Calculated properties

formula; space group; method; volume [Å³/atom]
Ti2Ge; I4/mcm; r2SCAN+rVV10; 16.0